[HSE06 hybrid DFT] rhombohedral magnesium indium neptunium oxide Mg₂InNpO₆ (R3): computed band gap = 3.1 eV